* strontium calcium germanide (SrCaGe3) (Cmcm, no. 63): r²SCAN real dielectric function ε_1(633 nm) 0.68, imaginary part of the dielectric constant at a wavelength of 633 nm 20
* Y-Au-Zn-Al compound YAu2ZnAl (I-4m2, no. 119): r²SCAN real dielectric function ε_1(633 nm) -9.0, imaginary part of the dielectric constant at a wavelength of 633 nm 6.8
* SrPdGa (Pbcm): r²SCAN real dielectric function ε_1(633 nm) -6.9, imaginary part of the dielectric constant at a wavelength of 633 nm 19
* barium palladium arsenide (BaPd4As2) (Cmmm, no. 65): r²SCAN real dielectric function ε_1(633 nm) 1.1, imaginary part of the dielectric constant at a wavelength of 633 nm 12
* Ti6PdN (P-1): r²SCAN real dielectric function ε_1(633 nm) -1.6, imaginary part of the dielectric constant at a wavelength of 633 nm 22
* Sc-Ni-Pt compound Sc5Ni2Pt (I4/mcm, no. 140): r²SCAN real dielectric function ε_1(633 nm) -1.9, imaginary part of the dielectric constant at a wavelength of 633 nm 16
* Ta-V-Mo compound Ta5VMo6 (Immm, no. 71): r²SCAN real dielectric function ε_1(633 nm) -2.2, imaginary part of the dielectric constant at a wavelength of 633 nm 18
* Re3B (Cmcm): r²SCAN real dielectric function ε_1(633 nm) 2.6, imaginary part of the dielectric constant at a wavelength of 633 nm 33
* Ti-Ir-Au compound TiIrAu (C2/m, no. 12): r²SCAN real dielectric function ε_1(633 nm) 9.1, imaginary part of the dielectric constant at a wavelength of 633 nm 28
* LaCu2InSn (P4/nmm): r²SCAN real dielectric function ε_1(633 nm) 0.05, imaginary part of the dielectric constant at a wavelength of 633 nm 15
* Y-Ni-Ga compound YNi4Ga (Cmmm, no. 65): r²SCAN real dielectric function ε_1(633 nm) -7.1, imaginary part of the dielectric constant at a wavelength of 633 nm 20
* molybdenum rhodium boride (MoRh2B4) (Immm, no. 71): r²SCAN real dielectric function ε_1(633 nm) 4.8, imaginary part of the dielectric constant at a wavelength of 633 nm 26
* scandium niobium carbide (ScNb2C3) (Pnma, no. 62): r²SCAN real dielectric function ε_1(633 nm) 7.5, imaginary part of the dielectric constant at a wavelength of 633 nm 13
* lanthanum rhodium silver antimonide (La2Rh3AgSb4) (P-4m2, no. 115): r²SCAN real dielectric function ε_1(633 nm) 3.8, imaginary part of the dielectric constant at a wavelength of 633 nm 12
* Mg2Pd5Zn (Pbam): r²SCAN real dielectric function ε_1(633 nm) -9.1, imaginary part of the dielectric constant at a wavelength of 633 nm 18
* potassium sodium zinc germanide (KNa3Zn2Ge2) (Pm, no. 6): r²SCAN real dielectric function ε_1(633 nm) 17, imaginary part of the dielectric constant at a wavelength of 633 nm 16
* lanthanum rhodium palladium antimonide (La2Rh4PdSb3) (P-4m2, no. 115): r²SCAN real dielectric function ε_1(633 nm) 0.22, imaginary part of the dielectric constant at a wavelength of 633 nm 16
* Mg-Pd-Al compound MgPd2Al9 (I41/amd, no. 141): r²SCAN real dielectric function ε_1(633 nm) -19, imaginary part of the dielectric constant at a wavelength of 633 nm 32
* Sr-Pd-Ga compound SrPdGa3 (I4mm, no. 107): r²SCAN real dielectric function ε_1(633 nm) -18, imaginary part of the dielectric constant at a wavelength of 633 nm 14
* ordered Ta0.4Nb0.6 (Fmmm, no. 69): r²SCAN real dielectric function ε_1(633 nm) -2.4, imaginary part of the dielectric constant at a wavelength of 633 nm 12
* Ti-Ta-Al compound TiTa2Al2 (P4/mbm, no. 127): r²SCAN real dielectric function ε_1(633 nm) 4.9, imaginary part of the dielectric constant at a wavelength of 633 nm 16
* Ni8GeP2 (Immm): r²SCAN real dielectric function ε_1(633 nm) -6.6, imaginary part of the dielectric constant at a wavelength of 633 nm 17
* La2PdZn2 (C2/m): r²SCAN real dielectric function ε_1(633 nm) -8.5, imaginary part of the dielectric constant at a wavelength of 633 nm 17
* Cu-Zn-Al compound Cu8Zn2Al (Immm, no. 71): r²SCAN real dielectric function ε_1(633 nm) -16, imaginary part of the dielectric constant at a wavelength of 633 nm 4.9
* Ba-Sr-Ni-Zn compound BaSrNiZn (R3m, no. 160): r²SCAN+rVV10 real dielectric function ε_1(633 nm) -7.8, imaginary part of the dielectric constant at a wavelength of 633 nm 12
* TbMg2 Laves phase: r²SCAN real dielectric function ε_1(633 nm) -4.1, imaginary part of the dielectric constant at a wavelength of 633 nm 10
* Ca4MgPt (F-43m): r²SCAN real dielectric function ε_1(633 nm) -9.8, imaginary part of the dielectric constant at a wavelength of 633 nm 7.9
* Mg-Rh-Ga compound Mg2RhGa3 (C2/c, no. 15): r²SCAN real dielectric function ε_1(633 nm) 2.7, imaginary part of the dielectric constant at a wavelength of 633 nm 30
* niobium rhodium germanide (NbRhGe) (P-6m2, no. 187): r²SCAN real dielectric function ε_1(633 nm) 15, imaginary part of the dielectric constant at a wavelength of 633 nm 24
* Ti-Cu-Zn compound Ti4CuZn5 (P4/mmm, no. 123): r²SCAN real dielectric function ε_1(633 nm) -0.09, imaginary part of the dielectric constant at a wavelength of 633 nm 17
* GaBi (C2/m): r²SCAN+rVV10 real dielectric function ε_1(633 nm) -35, imaginary part of the dielectric constant at a wavelength of 633 nm 24
* Sc-Mg-Pd-Pt compound ScMgPdPt (F-43m, no. 216): r²SCAN real dielectric function ε_1(633 nm) -9.0, imaginary part of the dielectric constant at a wavelength of 633 nm 8.1